Simulation summary

DFT (r2SCAN) run on Hf2Li12Mg3N18Zr7 (Cm), (0 0 1) facet (remark: may be polar) finished: surface energy γ = 1.02 J/m²
DFT (r2SCAN) run on Ge2Ta (P6222), (0001) facet finished: surface energy γ = 1.85 J/m²
DFT (r2SCAN) run on Cd3Ga2O12Te2 (I41/acd), (1 0 1) facet (remark: may be polar) finished: surface energy γ = 1.09 J/m²
r2SCAN+rVV10 run on GaNTh (Cmcm), (0 1 0) facet finished: surface energy γ = 1.14 J/m²
DFT (r2SCAN) run on BaNi2P4 (Cccm), (1 0 1) facet, no spin finished: surface energy γ = 0.66 J/m²
DFT (r2SCAN) run on LiMg2Pd (Fm-3m), (1 0 0) facet finished: surface energy γ = 1.01 J/m²
r2SCAN+rVV10 run on F6O12W5 (P1), (1 1 0) facet finished: surface energy γ = 0.81 J/m²
DFT (r2SCAN) run on Mg15BeSnSi15As24P8 (P1), (110) surface (remark: may be polar) finished: surface energy γ = 0.80 J/m²